DFT results

- L10 NiFe (#123), (110) surface plane, film thickness 3.5 Å: PW91 net magnetic moment 1.79 μB/atom
- Ga₃P₂As (#44), (100) surface plane, film thickness 5.8 Å: GGA-PBEsol electron affinity 5.00 eV
- rock-salt ZrN (Fm-3m): r²SCAN Poisson's ratio (Hill average) 0.249, longitudinal speed of sound in a polycrystal 8.110 km/s, transverse speed of sound in a polycrystal 4.690 km/s, elastic Debye temperature 675.9 K; vs experiment: Poisson's ratio 0.25, Debye temperature 515 K (B1, calorimetric, computed per mole of metal atoms, not per mole of all atoms, low-temperature specific heat)
- In3Al2P3As2 (R3m): r²SCAN+D4 hole mass (harmonic mean over directions) 0.206 m_e